{"formula": "Pb3CdSe4", "sg": "C2/m", "xc": "LDA", "lowest ω_opt(Γ) (< 0 if imaginary) [cm-1]": 50.36}
{"formula": "CdMgS2", "sg": "Pmn21", "case": "+2.4% uniaxial strain along [001], other dimensions held", "xc": "r²SCAN", "lowest ω_opt(Γ) (< 0 if imaginary) [cm-1]": 51.03, "mean high-frequency relative permittivity": 4.516, "long-wavelength refractive index n∞ averaged over polarisation directions": 2.125}
{"formula": "LaAg5", "sg": "F-43m, no. 216", "xc": "MACE-MPA-0 (machine-learned potential)", "lowest ω_opt(Γ) (< 0 if imaginary) [cm-1]": 49.02}
{"formula": "Sr2Pd", "sg": "I4/mmm, no. 139", "xc": "GGA-PBEsol", "lowest ω_opt(Γ) (< 0 if imaginary) [cm-1]": 54.81, "ρab (phonon-limited, 300 K) [uOhm cm]": 25.63, "phonon contribution to the c-axis resistivity at 300 K [uOhm cm]": 14.59, "electron-phonon coupling strength λ": 0.196, "electron mean free path at 300 K [nm]": 16.70}
{"formula": "sulfur(IV) oxide", "sg": "P21, no. 4", "case": "6 GPa", "xc": "HSE06+D3", "lowest ω_opt(Γ) (< 0 if imaginary) [cm-1]": 82.93}
{"formula": "MnAgZnIn", "sg": "P4mm, no. 99", "case": "uniaxial [110] strain of -0.75%", "xc": "GGA-PBEsol", "remark": "doubtful: it relaxed to a cell whose proportions differ from the given one's by over 8%", "lowest ω_opt(Γ) (< 0 if imaginary) [cm-1]": 76.02}
{"formula": "Sc2InAlN4", "sg": "C2/m, no. 12", "xc": "PET-OMAD-S+D3(BJ) (machine-learned potential)", "lowest ω_opt(Γ) (< 0 if imaginary) [cm-1]": 169.8, "direction-averaged lattice contribution to the thermal conductivity at 300 K [W/(m·K)]": 10.57, "mean κ_lat of the monoisotopic crystal at T = 300 K [W/(m·K)]": 10.58}
{"formula": "NbAgCo3Ni", "sg": "R3m", "case": "+1.5% biaxial strain in the (0001) plane, other dimensions held", "xc": "CHGNet 0.3.0 (machine-learned potential)", "lowest ω_opt(Γ) (< 0 if imaginary) [cm-1]": -64.11}